Zr4Zn3Al [P4/mmm] | SevenNet-l3i5 (machine-learned potential) | lowest zone-center optical phonon frequency (negative if imaginary) 64.99 cm^-1
Ti2PdN [R-3m, rhombohedral] | DFT (PBEsol) | lowest zone-center optical phonon frequency (negative if imaginary) 100.5 cm^-1
Ti2NbMoC4 [R-3m, rhombohedral] | PET-OMAD-S (machine-learned potential) | lowest zone-center optical phonon frequency (negative if imaginary) 113.3 cm^-1
LaAgO [P4/nmm, tetragonal] | MACE-MPA-0 (machine-learned potential) | lowest zone-center optical phonon frequency (negative if imaginary) 50.10 cm^-1